r²SCAN run on Co2Pd5AlS2 [I4/mmm] finished: formation energy from the elements = -0.36 eV/atom
r²SCAN run on SrNbVO6 [C2/c] finished: ρ_calc = 4.25 g/cm³, decomposition energy ΔEd (compound minus competing phases) = 9 meV atom⁻¹, cohesive energy = 6.30 eV/atom
r²SCAN run on Co2NiPt [Cmcm] finished: largest site-resolved magnetic moment = 2.13 μB, Js = 1.25 T, spin polarization ratio at the Fermi energy (absolute value) = 54 %, ferromagnetic stabilization energy relative to the lowest competing magnetic order = 102 meV per magnetic atom
r²SCAN run on TlIn5S8 [C2/m] finished: total magnetic moment per atom = 0.00 μB/atom
r²SCAN+rVV10 run on Be3Sb2P4 [P-1] finished: theoretical minimum direct energy gap = 0.38 eV
r²SCAN+rVV10 run on RuIrSe4 [Pnma] finished: average volume per atom = 19.1 Å^3/atom
r²SCAN+rVV10 run on ScAg3Sb2 [P4/nmm] finished: ρ_calc = 8.22 g/cm³, decomposition energy ΔEd (compound minus competing phases) = 39 meV atom⁻¹, cohesive energy = 3.56 eV/atom, density of states at the Fermi level = 0.27 per eV per atom
r²SCAN run on NbVO5 [P4_2/m] finished: formation energy from the elements = -2.55 eV/atom
a learned potential, on a structure that the potential relaxed and DFT didn't run on BiSc3Te6 [Pm] finished: volume of the MLFF-optimized structure without DFT optimization = 31.16 Å^3/atom, formation energy from a machine-learning potential on its own relaxed structure without DFT relaxation = -1.091 eV/atom, MLP-predicted formation energy with respect to competing phases for a structure relaxed by the MLP only, without DFT = 15 meV atom⁻¹
r²SCAN+rVV10 run on Y2Rh3AuHg2 [Pmmm] finished: formation energy from the elements = -0.61 eV/atom
HSE06 run on Co2SnBr6 [I4mm] finished: theoretical minimum direct energy gap = 3.04 eV
r²SCAN run on Zr3Pd4B3 [P321] finished: average volume per atom = 14.0 Å^3/atom
r²SCAN+U+rVV10 run on hexagonal FeInO3, (0001) face (remark: may be polar) finished: surface energy σ = 1.73 J m⁻²
r²SCAN run on Cu2RhIrRe2S8 [I-42m], (100) face finished: surface energy σ = 0.87 J m⁻²
PBE0 run on keatite (silicon dioxide) finished: formation energy from the elements = -2.93 eV/atom; vs measured: SiO2 (phase not stated): formation enthalpy = -910.9 kJ/mol (298 K)
r²SCAN+U run on RbFeSiO4 [P31c] finished: total magnetic moment per atom = 0.00 μB/atom